Sc2Ni2In [P4/mbm], (201) surface by RPBE → ΔE_ads of undissociated N2 at the RPBE level -0.24 eV
Mg2FeTi3N6 [C2/m], (100) slab by r²SCAN → H adsorption energy (r2SCAN) -0.32 eV, adsorption energy of OH calculated with the r²SCAN functional -0.43 eV, atomic hydrogen adsorption energy minus OH adsorption energy from the r²SCAN meta-GGA 0.11 eV
BaPdS2 [Cmcm] by G0W0 with spin-orbit coupling → calculated VBM–CBM gap 1.07 eV
Ca2Co3O8 [R-3m] by r²SCAN+U (remark: the magnetic order is undecided) → magnetic moment per atom 0.23 Bohr magnetons per atom
P2Te3 [P21/c] by HSE06+D3 → magnetic moment per atom 0.00 Bohr magnetons per atom
TbHoIn2O6 [Pmc21] by r²SCAN (remark: 4f moments left out) → magnetic moment per atom 0.00 Bohr magnetons per atom
Ni18Ge7Si2 [R3m] by r²SCAN → shear modulus 38 GPa, Young modulus 106 GPa
KLaZr7O16 [R3] by r²SCAN → calculated E_g^dir 4.73 eV
BaNb8O14 [Pbam] by HSE06 with spin-orbit coupling → calculated VBM–CBM gap 0.86 eV
Ba4Ta6O13 [I4/mmm] by r²SCAN → shear modulus 88 GPa, Young modulus 224 GPa
pyrite-type MgSe2 by DD-r²SCANH with spin-orbit coupling → energy by which the lowest direct gap exceeds the band gap with the DD-r2SCANH functional 0.15 eV
Na2Pt2In [P-3m1] by r²SCAN+rVV10 → shear modulus 21 GPa, Young modulus 57 GPa
La2Bi4O9 [P-1] by r²SCAN → E_f -2.11 eV per atom
Li2Au3 [P4/m] by LDA → mean atomic volume 14.8 Å3/atom
KLaBe2Si2 [P-3m1] by r²SCAN → magnetic moment per atom 0.00 Bohr magnetons per atom
Cs3BAs2 [C2/c] by r²SCAN+rVV10 → E_f -0.56 eV per atom
HfZr4Ti2TcSe16 [C2/m] by r²SCAN+rVV10 → E_f -1.33 eV per atom
GdAg12Cd5InSn5Te12Se12 [C2] by r²SCAN+rVV10 → shear modulus 12 GPa, Young modulus 33 GPa
AgMg2GaSe4 [Pmn21] by HSE06 → calculated VBM–CBM gap 2.57 eV
Dy3Sc2Ga3O12 [I41/acd] by r²SCAN → shear modulus 75 GPa, Young modulus 195 GPa
Be4GeSi3N8 [P1] by r²SCAN → magnetic moment per atom 0.00 Bohr magnetons per atom
B24SbAs23 [P31m] by r²SCAN+rVV10 → calculated VBM–CBM gap 1.24 eV
SrLa3Al8 [R3m] by r²SCAN → mean atomic volume 22.6 Å3/atom
PuMo6S8 [R-3] by r²SCAN → mean atomic volume 18.4 Å3/atom
Ta6Ga2Ge9As [C2], (001) slab by RPBE (remark: on (001), next to Ge and Ta) → RPBE energy of N2 fragments coadsorbed on neighboring sites -0.95 eV
Be2GeO4 [R-3], (01-12) surface by r²SCAN → surface energy γ 1.44 J m-2
MgZn3S4 [P-43m] by r²SCAN+rVV10 → E_f -1.13 eV per atom
LiLaBi4O12 [P21/m] by r²SCAN+rVV10 → shear modulus 34 GPa, Young modulus 88 GPa
C15 TaCo2 by r²SCAN → shear modulus 101 GPa, Young modulus 264 GPa
Hf2S [P63/mmc], (20-21) slab by r²SCAN+rVV10 → surface energy γ 1.92 J m-2
K2VSbS5 [Pnma] by r²SCAN+rVV10 → shear modulus 9 GPa, Young modulus 22 GPa
Mn2CoNiGe2 [P21/m] by r²SCAN → mean atomic volume 13.3 Å3/atom